First-principles data

crystal  space group  case  theory  remark  electron affinity [eV]
tetradymite (Bi2Te2S)  R-3m  sheet, 1 layer  r²SCAN+D3(BJ)  -  4.4
ZrGeO$_{4}$ (0 0 1)  I4$_{1}$/a  thickness t = 7.9 Å  HSE06@PBE  -  3.0
SnPtS$_{2}$Se$_{2}$  Pm  atomically thin sheet, thickness of 3 layers  PBE+D3(BJ)  doubtful  5.4
Sn$_{3}$CGe$_{2}$ (11$\bar{2}$0)  P3m1  thickness t = 8.1 Å  GGA-PBEsol  -  4.3
TiS$_{2}$ (1 1 0)  I$\bar{4}$2d  thickness t = 7.6 Å  GGA-PBEsol  -  5.5
GeSe$_{2}$ (0 1 0)  Fdd2  thickness t = 10.1 Å  GGA-PBE  -  4.8
Sb$_{2}$Te$_{3}$  R$\bar{3}$m  atomically thin sheet, thickness of 2 layers  DFT-LDA  -  3.7
RbGaF$_{4}$  -  slab cut parallel to the (100) plane, with a thickness of about 7 Å, orientation given in the ordered crystal's own axes  HSE06@PBE  -  2.6